Calculated properties

[PET-OMat-S (machine-learned potential)] CHfN2Ti2 in Immm, ε_biax = -0.8% in the (100) plane: total energy per atom referenced to zero strain = 2.200 meV atom⁻¹, mean in-plane stress (negative in compression) = -4.136 GPa